First-principles data

DFT (r2SCAN) gives neutral Ni_Ir in NiIrCa (C2/m) (36 atoms/cell) an average DOS within approximately ±0.4 eV of the Fermi level of 0.700 states/eV per atom.